Computed values

* NbMoN2(11-20) surface (space group P-6m2, No. 187), 8.9-Å-thick slab: LDA (remark: doubtful: it includes the strain energy of another functional's geometry) surface energy 2.16 J/m²
* HfTa4C5(100) surface (space group C2/m, No. 12), 18.2-Å-thick slab: AM05 (remark: doubtful: it includes the strain energy of another functional's geometry) surface energy 3.97 J/m²
* ordered W0.5Mo0.5(010) surface (space group Cmmm, No. 65), 4.5-Å-thick slab: PET-MAD-S 1.6 (machine-learned potential) surface energy 3.13 J/m²
* hexagonal InN(11-20) surface, 3.5-Å-thick slab: PW91 (remark: doubtful: it includes the strain energy of another functional's geometry) surface energy 1.21 J/m²
* Sc2AlN3 (space group Immm), (001) surface, 9.2 Å film: PET-OMat-S (machine-learned potential) surface energy 2.44 J/m²
* LiC6(10-10) surface (space group P6/mmm, No. 191), 7.5-Å-thick slab: r2SCAN surface energy 3.97 J/m²
* beta-Si3N4(0001) surface, 4.4-Å-thick slab: PBEsol (remark: doubtful: it includes the strain energy of another functional's geometry) surface energy 3.14 J/m² [observed: Si3N4 (phase not stated): mean surface energy 1.8 J/m² (clean powder surface)]
* ordered AlP0.6As0.4(11-20) surface (space group R3m, No. 160), 3.9-Å-thick slab: PBEsol surface energy 0.74 J/m²
* Al3SbAs2(11-20) surface (space group P3m1, No. 156), 8.3-Å-thick slab: r2SCAN (remark: doubtful: it includes the strain energy of another functional's geometry) surface energy 0.70 J/m²
* Y2Ni2BiSb(11-20) surface (space group R3m, No. 160), 9.1-Å-thick slab: BLYP (remark: doubtful: it includes the strain energy of another functional's geometry) surface energy 0.96 J/m²
* ZrSiC2 (space group R3m), (11-20) surface, 9.9 Å film: PBE+rVV10L (remark: doubtful: it includes the strain energy of another functional's geometry) surface energy 1.36 J/m²
* Sr4As2O(100) surface (space group I4/mmm, No. 139), 7.3-Å-thick slab: PBE surface energy 0.77 J/m²